According to HISS, a W vacancy near the interface of amorphous HfO2 on monolayer WS2 (3.1 Å into the monolayer WS2 from interface 2, at a site bonded to 6 S) (remark: one site in one model; a metastable level in HSE06; the carrier is trapped on other atoms nearby; the same calculation in HSE06 missed its lab check) has a (0/-1) charge transition level above the VBM of monolayer WS₂ of 0.67 eV.